Computed values

BH2 adsorbed on Ru(0001) precovered with 1.3 hfac per nm², 1.59 nm² cell, hfac: hexafluoroacetylacetonate by rev-vdW-DF2 (remark: this method missed its lab check on clean surfaces; the clean surface's cell may differ in width) → change in E_ads with respect to the pristine surface (positive = less strongly bound) -0.05 eV
N2 adsorbed on Mo(110) precovered with 2.9 (CH3)3CN per nm², 1.75 nm² cell by r2SCAN+rVV10//rev-vdW-DF2 (remark: the same calculation in rev-vdW-DF2 missed its lab check on clean surfaces; the clean surface's cell may differ in width) → change in E_ads with respect to the pristine surface (positive = less strongly bound) 0.11 eV
Ni(CH2CHCH2)Cp adsorbed on Ni/Si-terminated NiSi(111) precovered with 2.6 Si per nm², 1.16 nm² surface supercell by r2SCAN+rVV10//rev-vdW-DF2 (remark: the same calculation in rev-vdW-DF2 missed its lab check on clean surfaces; it binds differently on the clean surface) → change in E_ads with respect to the pristine surface (positive = less strongly bound) 0.14 eV
CH3CH2O/Ir(111) (methylcyclopentadienyl precoverage 1.9 nm⁻²), 1.61 nm² surface supercell by r2SCAN+rVV10//rev-vdW-DF2 (remark: the same calculation in rev-vdW-DF2 missed its lab check on clean surfaces; the clean surface's cell may differ in width) → change in E_ads with respect to the pristine surface (positive = less strongly bound) 0.20 eV
HCOOH/Rh(111) (methylcyclopentadienyl precoverage 1.9 nm⁻²), 1.57 nm² surface supercell by rev-vdW-DF2 (remark: this method missed its lab check on clean surfaces; an adsorbed state may be short-lived; the clean surface's cell may differ in width) → change in E_ads with respect to the pristine surface (positive = less strongly bound) 0.11 eV